Simulation summary

r2SCAN+rVV10 run on Be1 F1 H1 [P2_1/c] finished: formation energy = -1.74 eV per atom
DFT-r2SCAN run on potassium hexafluoropalladate(IV) [P-3m1] finished: modulus of rigidity (G) = 16 GPa, Young modulus = 41 GPa
DFT-r2SCAN run on ScTiGa2 [Fm-3m] finished: magnetic moment per atom = 0.00 μ_B/atom
r2SCAN+rVV10 run on RbGeI3 [Pna21] finished: theoretical density = 4.40 g/cc, E_compound − E_competing phases = 9 meV atom⁻¹, cohesive energy = 2.73 eV per atom
r2SCAN+U run on F1 Li2 Ni1 O2 [Immm] finished: maximum local magnetic moment = 1.02 Bohr magnetons, saturation magnetisation μ_0M_s = 0.00 T, energy gain of the FM state over the most stable alternative spin configuration = -41 meV per magnetic atom
r2SCAN0 run on gamma-sodium tetrafluoroberyllate finished: calculated energy band gap = 10.46 eV
r2SCAN+U run on inverse spinel cobalt ferrite [Imma] finished: formation energy = -1.60 eV per atom; vs lab value: CoFe2O4 (Fd-3m): formation enthalpy -1087.4 kJ/mol (298 K)
r2SCANh run on K1 Mn1 O2 [C2/m] finished: atomic volume = 13.0 Å3/atom
DFT-r2SCAN run on C5 Lu4 Ni2 [Pmm2] finished: magnetic moment per atom = 0.00 μ_B/atom
r2SCAN+rVV10 run on β-zirconium diiodide finished: theoretical density = 5.94 g/cc, E_compound − E_competing phases = -58 meV atom⁻¹, cohesive energy = 4.01 eV per atom
G0W0 with the Bethe-Salpeter equation (from r2SCAN) run on monoclinic rubidium molybdate (remark: estimated for the indirect exciton, with the direct one at 4.70 eV) finished: calculated optical band gap (G0W0-BSE) = 4.54 eV
DFT-PBE run on thortveitite-type magnesium pyroarsenate finished: magnetic moment per atom = 0.00 μ_B/atom